DFT results

Calculations on LiHf$_3$NiPd$_2$AlSn$_2$ (space group Imm2) with r2SCAN meta-GGA yield an E$_f$ of -0.68 eV/atom. Calculations on La$_2$ReO$_5$ (space group I4/m) with r²SCAN+rVV10 yield an E$_f$ of -3.11 eV/atom. Calculations on BaGe (space group P21/c) with r2SCAN meta-GGA yield an E$_f$ of -0.66 eV/atom. With r2SCAN meta-GGA, we obtain for FeNiSi$_4$ (space group I4$_1$/amd) an E$_f$ of -0.29 eV/atom.